Simulation summary

According to HSE06@PBE, CdIn2Se4 (I-4, no. 82) (with the lattice vectors of ZnIn2Se4) has a computed minimum direct band gap of 1.581 eV. Experimentally, unstrained CdIn2Se4 (β, I-4) has a smallest direct gap of 1.49 eV (absorption edge).
At the DFT (PBE) level, a 2D sheet of W2MoS3Se3 (remark: doubtful) shows a CBM depth below vacuum of 4.0 eV.
According to DFT (PBEsol), Te2MoO9 (Cmmm, no. 65) has an electron band mass of 0.36 m₀.
According to PBEsol+D3(BJ), Sn2CSiO8 (C2, no. 5) ((100) in-plane biaxial strain of +3%, no out-of-plane cell relaxation) has a computed bandgap of 2.4 eV.